rev-vdW-DF2 gives triclinic Cu3Nb2Ni3Ru3Ta in P-1 (remark: doubtful: it includes the strain energy of another functional's geometry) a ΔE_mix vs. Pmmm NbRuNiCu and Pmmm TaRuNiCu of 0.128 meV per atom.